Computed values

compound, symmetry, system, theory, remark, result
CsKCdSn, Amm2, "neutral Cs interstitial, 32-atom cell, from the pure elements", r2SCAN, -, defect formation energy 0.7 eV
cubic AgAuPdSn, F-43m, "(110) surface, 13.8 Å thick film", BEEF-vdW, doubtful: it includes the strain energy of another functional's geometry, surface energy 0.6 J/m²